Si5GeSn4 in #119, neutral tin vacancy defect (site 2 of 2), 30-atom cell, μi = μi(pure element)
functional: PBEsol
remark: doubtful: a label or description may not fit the structure that was computed
ΔEf: 1.9 eV

Cu3PSe4 in #121
functional: r²SCAN
lattice parameter a: 5.503 Å
c lattice constant: 10.80 Å

Co12Ni3Pd in #187
functional: EAM (force field)
volume per atom: 11 Å^3/atom

(001) Pb2O3 surface in #62, 11.7-Å-thick slab
functional: r2SCAN+rVV10
remark: doubtful: the cells may differ in a second way, such as a distortion that only some of them made, so their differences needn't come from the stated change
electron affinity: 4.0 eV

YGa4Al in Pmma, neutral Al interstitial, 48-atom cell
functional: HSE06
DOS within ~0.4 eV of EF: 0.301 states/eV per atom

Cs2Li2CdHgSe4 in #21
functional: N12
formation energy per atom: -0.9 eV/atom

(001) BaH4O2Br2 surface in #15, 3.8-Å-thick slab
functional: r2SCAN+D3(BJ)-ATM
ionization energy: 6.5 eV

orthorhombic SiP2 in Pnma, sheet, 3 layers
functional: PBEsol+D3(BJ)
ionization energy: 5.6 eV

Sc3Ga2Al3P8 in Cmm2, neutral Sc vacancy (site 2 of 2), 32-atom cell
functional: r²SCAN
remark: doubtful: the cell, or its vacuum, may be too small for this result
average outward breathing displacement of the defect's nearest neighbours: 0.311 Å
displacement d_max of the most displaced host atom: 0.740 Å

Fe9PtNi2 in P4/mmm, Cu substituting for Fe (next to 8 Fe), 1 in 18
functional: PBEsol
energy of substitution: 0.3 eV

SnSiO4 in I41md
functional: PBEsol
me*: 0.28 m_0

(001) Ba4PtP surface in #15, 6.3-Å-thick slab
functional: PBEsol
DOS within ~0.2 eV of EF: 0.894 states/eV per atom

TiInAl2N4 in #6
functional: r²SCAN
calculated bandgap: 0.0 eV

BaMg2LaCo in #123, neutral cobalt vacancy defect, calculated in a cell of 30 atoms
functional: PBEsol
DOS within ~0.4 eV of EF: 0.776 states/eV per atom

CaSe2O5 in #15
functional: HSE06
min. internuclear distance: 1.643 Å

Li2YBiTe4 in #10, neutral lithium on the tellurium site (next to 2 Bi, 3 Li and 1 Y), 32-atom cell, μi = μi(pure element)
functional: r2SCAN+D3(BJ)
ΔEf: 1.7 eV

AuAg4Ga in #38, aluminum incorporated on the gallium sublattice, sublattice concentration 1/6
functional: BEEF-vdW
DOS within ~0.4 eV of EF: 0.268 states/eV per atom

CsNa2H2F in #71, neutral fluorine vacancy defect, calculated in a cell of 30 atoms
functional: HSE06
calculated widest DOS gap near the Fermi level EF: 1.961 eV
calculated E_gap (HOMO-LUMO): 0.948 eV
total magnetization of the cell: 1 μ_B
largest local magnetic moment (spin contribution): 0.025 μ_B

KAuTe2 in P4/mbm
functional: WC
calculated min. direct gap: 0.976 eV

Mg4Ag3Sn in R-3m
functional: PBEsol
remark: without LO-TO splitting
highest-frequency Γ mode without LO–TO splitting: 237 cm⁻¹

(11-20) TaNiCu surface in #187, 10.3-Å-thick slab
functional: EAM (force field)
surface energy per unit area: 1.8 J m⁻²

Ag3In in #12, lead incorporated on the indium sublattice, sublattice concentration 1/8
functional: HSE06
energy of substitution: 0.6 eV

CsHgAlF6 in #149, neutral fluorine vacancy defect, 27-atom cell, μi = μi(pure element)
functional: HSE06
ΔEf: 3.8 eV

WC-type ZrTe, hafnium incorporated on the zirconium sublattice, sublattice concentration 1/18
functional: HSE06
energy of substitution: 0.5 eV